Computed values

Task: estimate the rev-vdW-DF2 result for the decomposition of SiCl3CH3* to CH3* + SiCl3* on the Si-terminated (10-11) facet of hexagonal-phase MoSi2.
Answer: C-Si distance in the transition state (breaking bond) 2.50 Å, magnitude of the transition state's imaginary frequency (rigid slab) 351 cm-1, net Bader charge on the adsorbate in the transition state -0.39 e and zero-point correction to the forward barrier -0.07 eV

Task: estimate the GGA-PBEsol result for Sb_3 cluster on the clean GaN(10-10) surface (adsorbed without reacting with the surface) (remark: the same calculation in r2SCAN+rVV10 missed its lab check).
Answer: energy of the heaped or upright form less the flat-lying form 1.32 eV

Q: What does HSE06 ΔSCF on r2SCAN+rVV10 geometries give for a C atom (in a molecule with no bond to the surface; bonded to 2 O and C) of intact adsorbed EtCOOH on hydroxylated α-cristobalite SiO2(101) (single silanols, 4.9 OH/nm²) (coverage = 0.61/nm2) (remark: not checked against measurements)?
A: The core-level C 1s binding-energy shift (relative to C bonded to 2 O and C in gaseous EtCOOH) is -0.07 eV.

Q: What does transition-state theory on HSE06-D3(BJ)//r2SCAN+rVV10 give for the etch step (*N)2(*NH)SiF + CHF3(g) → (*N)2SiF2 + *NH(CHF2) (CHF3 breaking the Si-N back bond (to *NH)) on β-phase Si3N4(0001) with mixed surface termination, 6.0 NH2 plus 6.0 NH per nm² (cell area 1.50 nm²) (remark: r2SCAN+rVV10 missed its lab check on barriers)?
A: The log10 of the rate of crossing the barrier in s⁻¹ (from the gas at 1 Torr, per free site, 25 °C) is -76.4, the log10 of the rate of crossing the barrier in s⁻¹ (from the gas at 1 Torr, per free site, 250 °C) is -43.4, the log10 of the rate of crossing the barrier in s⁻¹ (from the gas at 1 Torr, per free site, 600 °C) is -25.7, the log10 of the rate constant of crossing the barrier in s⁻¹ (from the adsorbed state, 25 °C) is -70.2, the log10 of the rate constant of crossing the barrier in s⁻¹ (from the adsorbed state, 250 °C) is -35.5 and the log10 of the rate constant of crossing the barrier in s⁻¹ (from the adsorbed state, 600 °C) is -17.0.

Task: estimate the r2SCAN on rescaled PBEsol geometries result for a free-standing 0.59 nm diameter [100] nanowire of cobalt metal (Co) [#225] (9 atoms/cell, competing magnetic order, max. local moment 2.16 μB, net 18.31 μB/cell).
Answer: relative energy per 9-atom cell (above its spin state with moments of up to 2.14 μB that sum to 18.03 μB) 0.424 eV

Task: estimate the optB88-vdW//rev-vdW-DF2 result for the reaction Si2H6(g) → 2 Si(s) + 3 H2(g) (remark: not checked against measurements).
Answer: electronic reaction energy -0.52 eV, reaction free energy with each gas at 1 bar (200 °C) -1.49 eV, reaction free energy with each gas at 1 bar (300 °C) -1.67 eV and reaction free energy with each gas at 1 bar (400 °C) -1.86 eV

Task: estimate the a collision-limit estimate on CCSD(T)//PBE0-D3(BJ) result for the gas-phase reaction LaCp2Me → LaCp2 + Me (remark: not checked against measurements; a large T1 diagnostic).
Answer: log10 of an upper bound on the high-pressure rate constant in s⁻¹ (200 °C) -13.0, log10 of an upper bound on the high-pressure rate constant in s⁻¹ (300 °C) -7.9 and log10 of an upper bound on the high-pressure rate constant in s⁻¹ (400 °C) -4.3

Task: estimate the r²SCAN result for a Zn atom (bonded to 4 O; 3.45 Å from the defect) at an O vacancy (charge 0; the missing O was bonded to 1 Ga and 3 Zn; nearest metals Zn at 1.7 Å, Ga at 1.8 Å, Zn at 2.2 Å, Zn at 3.3 Å and Zn at 3.5 Å) in low-density amorphous InGaZnO4 (5.53 g/cm³) (remark: such values missed their lab check; a learned potential made the glass; the sign means little, as η is near 1).
Answer: quadrupole coupling C_Q of ⁶⁷Zn -25.5 MHz and field-gradient asymmetry η 0.99

Q: What does r2SCAN+rVV10 give for an N atom (in C8H25N4Zr; bonded to H, 2 C and Zr; donating an H bond to O) of reacted Zr(NMe2)4 (turned into C8H25N4Zr (with H from the slab, on Hf and O)) on OH-terminated amorphous HfO2 (6.7 OH nm⁻²) (coverage = 0.84/nm2) (remark: one small patch, and a learned potential made the glass; other products may be lower)?
A: The bond length N-H is 1.04 Å, the bond length N-C is 1.47 Å, the bond length N-Zr is 2.37 Å, the hydrogen-bond length from H to its acceptor (donated to O) is 1.72 Å and the height above the adsorbate-free surface's top heavy atom is 0.8 Å.

Task: estimate the ωB97M-V//ωB97X-D3(BJ) result for the gas-phase dissociation ZnEt(NiPr2)⁺ → ZnEt⁺ + NiPr2 (remark: not checked against measurements).
Answer: dissociation energy at 0 K 3.04 eV

Task: estimate the r2SCAN-D4/SMD//B3LYP-D4 result for the Si-O bond-breaking reaction of water with the borosilicate glass model SiF3-OB(OH)2 in aqueous solution (aided by H3PO4) (1 M etchant, 3 more waters treated explicitly, associative channel) (remark: this method missed its lab check).
Answer: Gibbs energy barrier at 25 °C (largest rise from the reactants or any minimum reached first) 38.9 kJ/mol and log10 of the Eyring rate per bond in s⁻¹ (25 °C, 1 mol/L of etchant) 6.0

Q: What does harmonic transition-state theory on optB88-vdW//rev-vdW-DF2 give for the reaction SiH3N(C(CH3)(NCH3))(CH3)* → Me-amd* + SiH3* on Ru(0001) (Me-amd: N,N'-dimethylacetamidinate) (remark: the same calculation in rev-vdW-DF2 missed its lab check on barriers; it probably has a faster way to split; only an estimate, as no saddle converged; a reactant or product has no intact minimum)?
A: The log10 of the backward rate constant in s⁻¹ (300 °C, per site at unit coverages) is 1.4.

Task: estimate the ωB97X-D3(BJ) result for the transition state of the gas-phase ligand exchange TiBr4 + SiH2Cl2 → TiBr3Cl + SiH2BrCl (singlet path).
Answer: Ti-Br distance (breaking bond) 2.51 Å, Ti-Br Mayer bond order (breaking bond) 0.75, Si-Cl distance (breaking bond) 2.29 Å, Si-Cl Mayer bond order (breaking bond) 0.69, Ti-Cl distance (forming bond) 2.46 Å and Ti-Cl Mayer bond order (forming bond) 0.61

Task: estimate the r2SCAN+rVV10 result for the reaction Si-N + HBr → Si-Br + H-N of one molecule with one Si-N bond in Si36N22C28H54 model of a-SiCN:H at 39 at% H (at one 1.79 Å bond picked for a low product, with the attacked Si bonded to 4 N, and the leaving N to 3 Si at angles of 112° and 127° to the bond, at the transition state) (remark: the glass is a bond-switching model).
Answer: imaginary wavenumber with the rest of the glass held still 1098 cm-1, distance from the attacked Si to the leaving N 1.89 Å, distance from the attacked Si to the molecule's Br 3.01 Å, distance from the molecule's Br to the transferred H 1.71 Å and distance from the leaving N to the transferred H 1.50 Å

Q: What does r2SCAN+rVV10 give for a lone gold adatom on Au(111) (remark: this method missed its lab check on metal adatoms)?
A: The adsorption energy from the free atom (negative if bound) is -2.966 eV.

Task: estimate the RPBE ΔSCF on r2SCAN+rVV10 geometries result for a surface W atom (bonded to H and 10 W, and to N of the adsorbate; 0.1 Å above the adsorbate-free surface's top heavy atom) beside reacted NH2 (split into NH (on W) and H (on W)) on pristine W(110) (coverage = 0.88/nm2) (remark: its lab check passed, but had no case like this; other products may be lower).
Answer: core-level W 4f7/2 binding energy (from the Fermi level, calibrated to one measured line) 31.41 eV and core-level W 4f7/2 binding-energy shift (relative to the substrate's own line) 0.01 eV